With DFT-PBEsol, we obtain for a (100)-oriented slab of NiSiSe (about 8 Å thick, with tellurium in place of the outermost selenium) (remark: doubtful) an E_vac − E_F of 4.56 eV.
Calculations on an ordered W0.5Mo0.5(100) slab in P4/nmm, no. 129 (4.4 Å thick film) with N12 yield an E_vac − E_F of 4.20 eV.
Calculations on a Rh2NiAl4(0001) slab in R-3m, no. 166 (13.3 Å thick film) with HSEsol yield an E_vac − E_F of 4.36 eV.
Calculations on the (101) surface of V5Mo4Rh in P4/mmm (5.9 Å film) with DFT-r2SCAN yield an E_vac − E_F of 3.70 eV.
Calculations on a half-Heusler ScPtSn(110) slab (9.0 Å thick film) with BEEF-vdW yield an E_vac − E_F of 4.13 eV.
With r²SCAN+SOC, we obtain for a Zr2PdSi2(100) slab in Immm, no. 71 (5.7 Å thick film) an E_vac − E_F of 3.92 eV.
With r²SCAN+rVV10, we obtain for the (110) surface of V4MnAl in P4/mmm (4.2 Å film) an E_vac − E_F of 4.65 eV.
Calculations on a MgY2Rh3(10-10) slab in P-3m1, no. 164 (4.0 Å thick film) with HISS yield an E_vac − E_F of 3.04 eV.
With N12, we obtain for the (010) surface of UReB4 in Cmmm (9.3 Å film) an E_vac − E_F of 2.86 eV.
Calculations on a Ba4Sr3Ca2(010) slab in C2/m, no. 12 (10.0 Å thick film) with DFT-HSE06 yield an E_vac − E_F of 2.46 eV.
Calculations on a La3AuZn2(110) slab in P4/mmm, no. 123 (7.9 Å thick film) with DFT-HSE06 yield an E_vac − E_F of 3.08 eV.
Calculations on an AgIn4(100) slab in I4/m, no. 87 (10.3 Å thick film) with DFT-r2SCAN yield an E_vac − E_F of 4.15 eV.